Simulation summary

crystal; space group; system; method; result
SrPt2Zn3; P6/mmm, #191; [11-20], [1-100] shear strain component = +3.38%; rev-vdW-DF2; calculated bandgap energy 0.00 eV
LaAlIn2O6; R-3, #148; -; SevenNet-l3i5 (machine-learned potential); lowest ω_opt(Γ) (< 0 if imaginary) 97.01 1/cm
InBNP; P3m1, #156; at a pressure of 2.5 GPa; HSE06; calculated bandgap energy 0.77 eV
ScZrRuCo; F-43m, #216; keeping the ScZrRuIr lattice; WC; net magnetic moment μ 0.05 μB/atom